## otherwise Cl-terminated Ge(001)-(2×1), reaction H2O(g) → OH* + H* (dissociative adsorption) at the two atoms of one dimer (bare Ge and bare Ge), 2.56 nm² supercell
transition-state theory on HSE06-D3(BJ)//r2SCAN+rVV10 results
remark: r2SCAN+rVV10 missed its lab check on barriers
log rate (base 10, s⁻¹ per free site) with the gas at 1 Torr as the initial state, at 300 °C: 0.8
log rate (base 10, s⁻¹ per free site) with the gas at 1 Torr as the initial state, at 400 °C: 1.0
log rate (base 10, s⁻¹ per free site) with the gas at 1 Torr as the initial state, at 500 °C: 1.2
log10[k(300 °C)/s⁻¹], starting from the adsorbed state: 2.8
log10[k(400 °C)/s⁻¹], starting from the adsorbed state: 4.2
log10[k(500 °C)/s⁻¹], starting from the adsorbed state: 5.4